r2SCAN+rVV10 run on pristine C54-TiSi2(001), reaction HfCp(OMe)3 → Hf(OMe)3* + C5H5* (HfCp(OMe)3 = (cyclopentadienyl)trimethoxohafnium), 1.57 nm² supercell (remark: the saddle may be that of another motion; the slab has a lower form) finished: Hf-C distance at the transition state (a bond that the reaction breaks, shortest of 5) = 2.66 Å, Hf-C distance at the transition state (a bond that the reaction breaks, longest of 5) = 4.66 Å, lower bound on the transition state's imaginary frequency = 99 cm-1